Computed values

Calculations on SnSi2C3 in Cm (+0.75% (001) biaxial strain) with DFT (PBE) yield an electron effective mass m* of 0.32 mₑ.
With TASK, we obtain for GaBN2 in P-4m2 an electron effective mass m* of 0.43 mₑ.
With DFT (PBE), we obtain for ordered Zr0.75Ti0.25Se2 in I-42m (remark: doubtful: the gap is so narrow that the bands may be inverted) an electron effective mass m* of 0.29 mₑ.
With DFT-LDA, we obtain for Ge4SSe3 in Pm an electron effective mass m* of 0.23 mₑ.
Calculations on ordered Cs0.5Rb0.5CdF3 in Fm-3m (uniaxial [111] strain of +1%) with PW91 yield an electron effective mass m* of 0.41 mₑ.
With AM05, we obtain for Al5P4As in Cm (remark: doubtful) an electron effective mass m* of 0.32 mₑ.
Calculations on La2YLuO6 in P3m1 (uniaxial [11-20] strain of +0.5%) with revPBE (remark: doubtful) yield an electron effective mass m* of 1.77 mₑ.
Calculations on ordered Zr0.5Ti0.5O2 in Cm with DFT-LDA (remark: doubtful) yield an electron effective mass m* of 3.53 mₑ.
Calculations on La2Lu2N3F3 in Pm ((001) biaxial strain, ε∥ = +2%, ε⊥ = 0) with DFT (PBEsol) yield an electron effective mass m* of 0.72 mₑ.
Calculations on Ca4P2O in I4/mmm with WC yield an electron effective mass m* of 0.27 mₑ.
With DFT (PBE), we obtain for TiSiC2 in P63mc an electron effective mass m* of 0.38 mₑ.
Calculations on ordered CdS0.25Se0.25Te0.5 in Pm (at 0.5 GPa) with PW91 yield an electron effective mass m* of 0.05 mₑ.
With DFT (PBE), we obtain for HfSiC2 in Pm an electron effective mass m* of 0.79 mₑ.
Calculations on ordered Mg0.5Zn0.5S0.5Se0.5 in P3m1 ((0001) biaxial strain, ε∥ = +3%, ε⊥ = 0) with DFT (PBE) yield an electron effective mass m* of 0.16 mₑ.
With DFT (PBEsol), we obtain for ordered Hg0.2Zn0.8S in R3m an electron effective mass m* of 0.12 mₑ.
Calculations on ordered Sc0.5Al0.5N in Cm (uniaxial [001] strain of -1.5%) with LAK yield an electron effective mass m* of 0.95 mₑ.